DFT results

Mg2SnGeO6 (space group #146), neutral vacancy on the Sn sublattice (V_Sn), cell size N_atoms = 40 by r2SCAN+D3(BJ) → net spin magnetic moment per cell 4 μ_B, highest spin moment of any atom 0.573 μ_B
RhCo (space group #166), (10-10)-oriented surface, 3.8 Å thick by PBEsol → electron work function 4.83 eV
rocksalt indium nitride (space group #225), (001)-oriented surface, 7.0 Å thick by revPBE+D3(BJ) → surface energy per unit area 1.34 J m⁻²
TiTa2Si6 (space group #21), (001)-oriented surface, 19.8 Å thick by PBE → surface energy per unit area 2.39 J m⁻²
monoclinic gallium telluride, neutral vacancy on the Ga sublattice (V_Ga) (site 1 of 3), 36-atom cell, Ga-rich growth conditions by optB88-vdW (remark: doubtful: it includes the strain energy of another functional's geometry) → formation enthalpy 1.54 eV
CdI2-type iron(II) bromide (space group #164), 2D sheet, 3-layer stack by LDA → electron work function 5.07 eV
PtAsBr (space group #156), 2D sheet, 2-layer stack by PBE+D3(BJ) → computed minimum vertical band gap 1.279 eV
ordered PbS0.5Se0.5 (space group #166), In dopant on a Pb site (In_Pb), 1-in-14 replacement by PBEsol → lattice parameter a 4.236 angstrom, c 20.61 angstrom, ⟨d⟩ from the doped site to its 6 NNs 2.872 angstrom, per-atom volume change ΔV/V_0 -1.240 %